Computed values

Within DFT-r2SCAN, monoclinic SrNb2O6 (at 300 K) is found to have a lattice thermal conductivity within one 100 nm grain (a) of 4.1 W/(m K), a lattice thermal conductivity within one 100 nm grain (b) of 2.7 W/(m K) and a lattice thermal conductivity within one 100 nm grain (c) of 2.7 W/(m K).
Within HSE06 with spin–orbit coupling, orthorhombic SrCdGe (Pnma) is found to have a undoped Seebeck coefficient (300 K) of -28 μV/K, a undoped Seebeck coefficient (600 K) of -40 μV/K and a undoped Seebeck coefficient (900 K) of -42 μV/K.